First-principles data

According to rev-vdW-DF2, the decomposition of CH₃OH* to CH₂OH* + H* over Rh(111) in the presence of coadsorbed cyclopentadienyl (Cp) at 1.9 nm⁻² (surface cell area 1.57 nm²) (remark: this method missed its lab check on clean surfaces' barriers; any barrier to entering the layer is left out) has an energy of the transition state relative to the gas-phase reactant of 0.11 eV.

According to HSE06 ΔSCF, an N atom (bonded to 3 Si at 1.66 to 1.85 Å; 1.7 Å from the defect's centre; 3.6 Å into the amorphous Si3N4 from the interface at the N face (000-1) of Al0.25Ga0.75N) at a Si dangling bond (backed by three N) (charge +1; 4.9 Å into the amorphous Si3N4 from the interface at the N face (000-1) of Al0.25Ga0.75N) in a stack of Si3N4 on the polar faces of Al0.25Ga0.75N (remark: atoms' shifts narrowly missed their lab check; one small model of the interface) has a core-level N 1s binding-energy shift (relative to the same atom without the defect) of 1.22 eV.

At the transition-state theory on HSE06-D3(BJ)//r2SCAN+rVV10 level, the reaction SnH2* → SnH* + H* (decomposition of an adsorbed fragment; the group's H moves to a surface Ge atom that is bonded to its site) bridging neighbouring atoms of two dimers in one row (Ge and Ge) on otherwise clean Ge(001)-2×1 (2.56 nm² cell) (remark: r2SCAN+rVV10 missed its lab check on barriers; a state with two lone dangling bonds may have a lower, spin-polarized form; the surface rearranged as it relaxed) shows a log10 of the rate constant of crossing the barrier in s⁻¹ (300 °C) of 6.9, a log10 of the rate constant of crossing the barrier in s⁻¹ (400 °C) of 7.7 and a log10 of the rate constant of crossing the barrier in s⁻¹ (500 °C) of 8.4.

According to DD-PBE0 on HSE06 geometries, silicon-site scandium in beta-SiC (3C polytype, charge 0, spin 1/2, about C3v symmetry, nucleus: Sc with 4 C at 2.10 to 2.17 Å, part of the defect, 2.17 Å from the atom with the most spin) (remark: not checked against measurements) has a quadrupole coupling eQVzz/h of ⁴⁵Sc of -16.8 MHz.

According to PBEsol ΔSCF on HSE06 geometries, an O atom (bonded to 2 In at 2.11 to 2.16 Å and 2 Hf at 2.20 to 2.25 Å; 2.4 Å from the defect's centre; 0.2 Å into the amorphous In2O3 from the interface) at an O vacancy (charge 0; 1.3 Å into the amorphous In2O3 from the interface) in a stack of HfO₂ on In₂O₃ (both amorphous) (remark: atoms' shifts narrowly missed their lab check; one small model of the interface) has a core-level O 1s binding-energy shift (relative to the mean line inside the amorphous In2O3 without the defect) of 0.50 eV, an initial-state part of the O 1s shift (relative to the mean line inside the amorphous In2O3 without the defect) of 0.37 eV and a final-state (screening) part of the O 1s shift (relative to the mean line inside the amorphous In2O3 without the defect) of 0.13 eV.

According to HSE06-D3//r2SCAN+rVV10, InMe3 adsorbed on fluorinated wurtzite ZnO(0001), with 5.6 bridging F per nm² (coverage 0.92 per nm², reacted: split into InC2H6 (on F) and CH3 (on Zn), 1 In-C bond opened) (remark: not checked against measurements; the slab has an unscreened polarization field; other products may be lower) has a reactive adsorption energy from the gas (negative if exothermic) of -2.05 eV.

According to HSE06, an O atom (bonded to 3 Hf at 2.04 to 2.12 Å; 1.3 Å from the defect's centre; 5.4 Å into the amorphous HfO2 from the interface) at an O vacancy (charge +2; 5.5 Å into the amorphous HfO2 from the interface) in a stack of HfO₂ on In₃GaZn₂O₈ (both amorphous) (remark: one small model of the interface; includes a wider rearrangement of the stack; atoms move off their sites) has an intrinsic-atomic-orbital (IAO) charge of O (ground state) of -0.77 e.

At the HSE06 level, silicon-site boron complexed with silicon-site aluminum in Si₂N₂O (space group Cmc2₁) (charge +1, spin 3/2, about C1 symmetry, nucleus: N with 1 B at 1.59 Å, 1 Si at 1.78 Å and 1 Al at 1.89 Å, with the most spin) shows a net p spin on the atom (in its PAW sphere) of 0.535 electrons.

At the PBEsol (partly with r2SCAN force constants) + T-matrix level, an arsenic interstitial defect in cubic BP (defect charge of +1) (remark: not checked against measurements; from a small supercell, whose images affect the defect strongly) shows a lowest resonant phonon-scattering frequency (sharp or broad, from the scattering phase shifts) of 3.2 THz.

According to r2SCAN+rVV10, a gain peak (mostly the symmetric Si-H stretch of SiH2 bonded to two Ge) in the infrared difference spectrum (after less before, reacting groups only, field normal to the surface, 20 cm-1 line width) of the step SiH2(g) → SiH2* (at the two atoms of one dimer (bare Ge and bare Ge)) on adsorbate-free Si(001)-(2x1) (cell area 2.4 nm²) (remark: not checked against measurements; the product may have lower forms) has an infrared intensity gained (per cell, as that of one line of the same height) of 34 km/mol.

According to LAK on r2SCAN geometries, ZnTe (F-43m) with I replacing 3.12% of the Te atoms (5.6×10²⁰ cm⁻³) (without spin-orbit coupling, r2SCAN+rVV10 cell size and shape kept as before doping, periodically spaced neutral dopants) (remark: the same calculation in HSE06 missed its lab check) has a rise of the absorption edge (undoped host with as many electrons in rigid bands) of 0.530 eV, an optical effective mass (undoped host with as many electrons in rigid bands) of 0.254 m_e and a unscreened plasma energy (undoped host with as many electrons in rigid bands) of 1.74 eV.

According to r²SCAN, interstitial Hf in amorphous Ru₃₇Ta₃₇N₂₆ (seeded in the largest open-volume sites and relaxed, site-averaged) (remark: not checked against measurements; a learned potential made the glass) has a solution energy (against bulk Hf) of -0.91 eV.

According to r2SCAN ΔSCF, an In atom (neighbours O at 2.06, 2.07, 2.16 and 2.21 Å; H at 1.84 Å; nearest metal In at 3.24 Å; 1.84 Å from the defect) at an O vacancy holding two H (charge 0; as one H on metal and a hydroxyl; the missing O was bonded to 3 In; nearest metals In at 2.0 Å, In at 2.2 Å, In at 2.3 Å, Zn at 3.0 Å and In at 3.2 Å) in amorphous InGaZnO₄ (remark: not checked against measurements; a learned potential made the glass; includes a lasting rearrangement of the glass) has a core-level In 3d binding-energy shift (relative to its element's mean in the defect-free film) of 0.00 eV.

According to BEEF-vdW on rev-vdW-DF2 geometries, an ordered monolayer of the thiol C18H38S (R-SH → RS* + H*, R = octadecyl, H* on a surface anion) on unpassivated (0001) face of hexagonal La₂O₃ (remark: not checked against measurements; a small difference, which magnifies errors; at one density or more, includes a rearrangement of the surface) has a reaction energy per added molecule (on going from 2.99 to 3.74 per nm², negative if favourable) of -3.4 eV and a reaction energy per added molecule (on going from 3.74 to 4.99 per nm², negative if favourable) of 4.5 eV.

According to harmonic transition-state theory on r2SCAN+rVV10//rev-vdW-DF2, Ru(c-CCHCHCHCH)* → Ru* + c-CCHCHCHCH* on Ru(0001) (remark: the same calculation in rev-vdW-DF2 missed its lab check on barriers; an adsorbate's ring lies on the surface, and has nearly left its metal) has a log10 of the forward rate constant in s⁻¹ (200 °C) of 3.9, a log10 of the forward rate constant in s⁻¹ (300 °C) of 5.5 and a log10 of the forward rate constant in s⁻¹ (400 °C) of 6.7.

At the HSE06 ΔSCF on r2SCAN geometries level, Ge on Al's site next to Ti on Al's site in wurtzite AlN (space group P63mc) (charge -2, atom: N with 3 Al at 1.79 to 1.98 Å and 1 Ti at 1.89 Å, 1.9 Å from the defect) (remark: such values missed their lab check) shows a core-level N 1s binding-energy shift (relative to the perfect crystal) of -2.53 eV.